Calculated properties

- CaMgSi2Al [I-4m2], in the unit cell of CaMgGa2Al: r2SCAN resistivity from phonons at 300 K (in the basal plane) 61.34 μΩ cm, resistivity from phonons at 300 K (along c) 21.05 μΩ cm, electron-phonon coupling constant λ 0.739, electrons' mean free path at 300 K 4.684 nm
- RuCuAl2 [R3m], on the lattice of AgCuAl2: PBEsol resistivity from phonons at 300 K (in the basal plane) 55.62 μΩ cm, resistivity from phonons at 300 K (along c) 19.98 μΩ cm, electron-phonon coupling constant λ 0.690, electrons' mean free path at 300 K 3.555 nm